Computed values

orthorhombic scandium yttrium nitride Sc<sub>4</sub>Y<sub>3</sub>N<sub>7</sub> (Immm) by PBEsol => incompressibility 191 GPa
tetragonal CaPb<sub>4</sub>Se<sub>4</sub>S (I4/m) by PET-OMat-S (machine-learned potential) => incompressibility 48 GPa